DFT results

Task: estimate the optB88-vdW//rev-vdW-DF2 result for the reaction AlH3(N(CH3)3)* → AlH3* + N(CH3)3* on Al/Ni-terminated NiAl(110) precovered with 2.4 dmap per nm² (1.64 nm² cell, dmap: 1-dimethylamino-2-propoxide) (remark: the same calculation in rev-vdW-DF2 missed its lab check on clean surfaces' barriers; the layer has a lower arrangement that the search missed; the barrier may be far too high, as the path may not begin at the reactant's lowest pose).
Answer: activation energy (E_a) relative to the adsorbed reactant state 0.98 eV

Q: What does optB88-vdW//rev-vdW-DF2 give for the reaction Rh(EtCp)(chd)* → Rh(cyclo[CH2CHCHCHCHCH])(EtCp)* + H* on Rh(211) precovered with 1.1 (EtCp) per nm² (1.78 nm² cell, chd: 1,3-cyclohexadiene) (remark: the same calculation in rev-vdW-DF2 missed its lab check on clean surfaces' barriers; an adsorbate's ring lies on the surface, and has nearly left its metal)?
A: The activation energy (E_a) relative to the adsorbed reactant state is 0.66 eV.

Q: What does rev-vdW-DF2 give for the reaction MoCl5* → MoCl4* + Cl* on Si-terminated Mo3Si(110) precovered with 7.4 Cl per nm² (1.35 nm² cell) (remark: this method missed its lab check on clean surfaces' barriers; the layer rearranges into a higher form than its reference, and a lower one may exist)?
A: The activation energy (E_a) relative to the adsorbed reactant state is 0.74 eV and the apparent activation barrier, referenced to the gas-phase reactant is -0.13 eV.

Q: What does r2SCAN+rVV10//rev-vdW-DF2 give for the surface reaction SiH₂F₂* → SiH₂F* + F* over ZrSi₂(021), Si-terminated, axes c < a < b (remark: the same calculation in rev-vdW-DF2 missed its lab check; DFT didn't follow the whole path)?
A: The activation energy (E_a) relative to the adsorbed reactant state is 0.33 eV and the apparent activation barrier, referenced to the gas-phase reactant is -0.04 eV.

Q: What does RPBE//rev-vdW-DF2 give for the reaction Ni(iPr-amd)2* → Ni(CH3CH(CH3)NC(CH2)NCH(CH3)CH3)(iPr-amd)* + H* on Ni/Si-terminated NiSi(111) precovered with 2.6 H per nm² (1.54 nm² cell, iPr-amd: N,N'-diisopropylacetamidinate) (remark: the layer rearranges into a higher form than its reference, and a lower one may exist; the barrier may be far too high, as the path may not begin at the reactant's lowest pose)?
A: The activation energy (E_a) relative to the adsorbed reactant state is 1.77 eV.

Task: estimate the r2SCAN+rVV10//rev-vdW-DF2 result for the reaction CH3OH* → CH3* + OH* on Ru(0001) precovered with 1.9 chd per nm² (1.59 nm² cell, chd: 1,3-cyclohexadiene) (remark: the same calculation in rev-vdW-DF2 missed its lab check on clean surfaces' barriers; a structure isn't fully relaxed).
Answer: activation energy (E_a) relative to the adsorbed reactant state 1.41 eV, reverse barrier height, E_b,rev, from products at infinite separation on the surface 2.51 eV and apparent activation barrier, referenced to the gas-phase reactant 0.70 eV

Task: estimate the RPBE//rev-vdW-DF2 result for the Si₃H₈* → SiH₃SiH₂SiH₂* + H* step on Si-terminated CoSi₂(111) at an acetylacetonate (acac) precoverage of 3.4 nm⁻² (1.49 nm² cell, acac: acetylacetonate) (remark: the layer has a lower arrangement that the search missed; the reactant is unbound in this method, so this means little).
Answer: activation energy (E_a) relative to the adsorbed reactant state 2.52 eV

Task: estimate the rev-vdW-DF2 result for the reaction MoH2(EtCp)2* → MoH(EtCp)2* + H* on Mo(110) precovered with 9.1 NH per nm² (1.75 nm² cell) (remark: this method missed its lab check on clean surfaces' barriers; the layer rearranges into a higher form than its reference, and a lower one may exist; an adsorbate's ring lies on the surface, and has nearly left its metal; the layer has a lower arrangement that the search missed; the barrier may be far too high, as the path may not begin at the reactant's lowest pose).
Answer: activation energy (E_a) relative to the adsorbed reactant state 0.34 eV

Q: What does RPBE//rev-vdW-DF2 give for CH₃NH* → CH₃* + NH* on the Si-terminated HfSi(210) surface (b < c < a)?
A: The activation energy (E_a) relative to the adsorbed reactant state is 1.49 eV.

Q: What does rev-vdW-DF2 give for CF₃(a) → CF₂(a) + F(a) on the Pt(111) facet (remark: this method missed its lab check)?
A: The activation energy (E_a) relative to the adsorbed reactant state is 0.82 eV.

Q: What does RPBE//rev-vdW-DF2 give for the reaction ZrCpCl3* → ZrCpCl2* + Cl* on Al-terminated D023-ZrAl3(110)?
A: The activation energy (E_a) relative to the adsorbed reactant state is 0.07 eV and the apparent activation barrier, referenced to the gas-phase reactant is -0.08 eV.

Q: What does optB88-vdW//rev-vdW-DF2 give for the reaction Pt(CH3)2(CO)2* → Pt(CH3)2(CO)* + CO* on Si-terminated PtSi(011) (axes b < a < c) precovered with 3.8 CH3 per nm² (1.58 nm² cell) (remark: the same calculation in rev-vdW-DF2 missed its lab check on clean surfaces' barriers)?
A: The activation energy (E_a) relative to the adsorbed reactant state is 0.20 eV, the apparent activation barrier, referenced to the gas-phase reactant is -1.19 eV and the transition-state destabilisation relative to the clean surface, both energies referenced to the gas (positive = less stable) is -0.36 eV.

Q: What does optB88-vdW//rev-vdW-DF2 give for AlH(CH₃)₂* → Al(CH₃)₂* + H* on Al-terminated Al₃Ti(110) with 17.1 Al/nm² preadsorbed (1.4 nm² cell) (remark: the same calculation in rev-vdW-DF2 missed its lab check on clean surfaces' barriers)?
A: The activation energy (E_a) relative to the adsorbed reactant state is 0.52 eV, the reverse barrier height, E_b,rev, from products at infinite separation on the surface is 0.21 eV, the apparent activation barrier, referenced to the gas-phase reactant is -0.72 eV and the transition-state destabilisation relative to the clean surface, both energies referenced to the gas (positive = less stable) is 0.33 eV.

Q: What does optB88-vdW//rev-vdW-DF2 give for the dissociation of adsorbed (CH₃)₃CN into adsorbed CH₃C(CH₂)(CH₃)N and H on N-covered, Si-terminated tetragonal MoSi₂(112) (7.3 N nm⁻²) (1.24 nm² cell) (remark: the same calculation in rev-vdW-DF2 missed its lab check on clean surfaces' barriers; the surface itself rearranges; an adsorbed state may be short-lived; the layer has a lower arrangement that the search missed; may include a further rebuilding of the surface)?
A: The activation energy (E_a) relative to the adsorbed reactant state is 1.82 eV.

Task: estimate the rev-vdW-DF2 result for the reaction C2H6* → 2 CH3* on Ir(100) (remark: this method missed its lab check; only an estimate, as no saddle converged).
Answer: activation energy (E_a) relative to the adsorbed reactant state 1.44 eV and apparent activation barrier, referenced to the gas-phase reactant 1.14 eV

Q: What does rev-vdW-DF2 give for SiH₃Cl* → SiH₃* + Cl* on the Si-terminated NiSi₂(111) surface with 7.8 CO/nm² preadsorbed (1.15 nm² cell) (remark: this method missed its lab check on clean surfaces' barriers; the surface itself rearranges; the layer rearranges into a lower form than its reference; an adsorbed state may be short-lived; the layer has a lower arrangement that the search missed; counts from the reactant's rearranged layer; the top may be too high, as its layer is in a higher form than the reactant's; the layer is metastable)?
A: The activation energy (E_a) relative to the adsorbed reactant state is 1.16 eV.

Q: What does RPBE//rev-vdW-DF2 give for the reaction Hf(NH3)Cp2* → HfCp2* + NH3* on Hf/N-terminated HfN(100) (remark: the saddle has no imaginary mode on a rigid slab)?
A: The activation energy (E_a) relative to the adsorbed reactant state is 0.31 eV.

Q: What does optB88-vdW//rev-vdW-DF2 give for bond scission in WCl₆* giving WCl₅* + Cl* on Si-terminated tetragonal WSi₂(112) after adsorption of an additional 14.5 Si atoms nm⁻² (1.24 nm² cell) (remark: the same calculation in rev-vdW-DF2 missed its lab check on clean surfaces' barriers; the layer rearranges into a lower form than its reference; an adsorbed state may be short-lived; the search may have missed a lower arrangement of the layer)?
A: The activation energy (E_a) relative to the adsorbed reactant state is 0.05 eV.

Task: estimate the optB88-vdW//rev-vdW-DF2 result for chlorine loss from adsorbed Si₂Cl₆ (Si₂Cl₆* → SiCl₂SiCl₃* + Cl*) on the Si-terminated C54-TiSi₂(111) slab carrying 3.7 preadsorbed N(CH₃)₂/nm² (1.36 nm² cell) (remark: the same calculation in rev-vdW-DF2 missed its lab check on clean surfaces' barriers; the barrier may be too low, as DFT didn't follow the whole path).
Answer: activation energy (E_a) relative to the adsorbed reactant state 0.79 eV and apparent activation barrier, referenced to the gas-phase reactant 0.10 eV

Q: What does rev-vdW-DF2 give for the reaction Ti(HN(CH3)2)(N(CH3)2)(NH2)(Cp)* → Ti(N(CH3)2)(NH2)(Cp)* + HN(CH3)2* on N/Ti-terminated TiN(100) (remark: this method missed its lab check)?
A: The activation energy (E_a) relative to the adsorbed reactant state is 0.33 eV.

Q: What does optB88-vdW//rev-vdW-DF2 give for the reaction Al(CH3)3* → Al(CH3)2* + CH3* on Al-terminated RuAl(100) precovered with 1.2 (EtCp) per nm² (1.61 nm² cell) (remark: the same calculation in rev-vdW-DF2 missed its lab check on clean surfaces' barriers; the barrier may be too high, as the path starts above the reactants' lowest state; the saddle has no imaginary mode on a rigid slab; the layer rearranges into a higher form than its reference, and a lower one may exist; the search may have missed a lower arrangement of the layer)?
A: The activation energy (E_a) relative to the adsorbed reactant state is 0.46 eV and the apparent activation barrier, referenced to the gas-phase reactant is -1.03 eV.

Q: What does rev-vdW-DF2 give for the reaction AlH2(acac)* → AlH2* + acac* on Co(0001) (acac: acetylacetonate) (remark: this method missed its lab check; the path may rise further; only an estimate, as no saddle converged; a reactant or product has no intact minimum)?
A: The activation energy (E_a) relative to the adsorbed reactant state is 0.63 eV and the apparent activation barrier, referenced to the gas-phase reactant is -1.31 eV.

Q: What does RPBE//rev-vdW-DF2 give for the reaction Ni(CH3N(CH2)CH2CH2N(CH3)CH3)* → Ni* + CH3N(CH2)CH2CH2N(CH3)CH3* on Al-terminated Ni2Al3(10-11) (remark: the surface itself rearranges)?
A: The activation energy (E_a) relative to the adsorbed reactant state is 1.20 eV.

Task: estimate the optB88-vdW//rev-vdW-DF2 result for the reaction C2H2* → 2 CH* on Ru/Si-terminated CsCl-type RuSi(110) precovered with 14.4 Si per nm² (0.97 nm² cell) (remark: the same calculation in rev-vdW-DF2 missed its lab check on clean surfaces' barriers; the surface itself rearranges; an adsorbed state may be short-lived; the barrier may be too high, as the path starts above the reactants' lowest state).
Answer: activation energy (E_a) relative to the adsorbed reactant state 2.00 eV and reverse barrier height, E_b,rev, from products at infinite separation on the surface 3.32 eV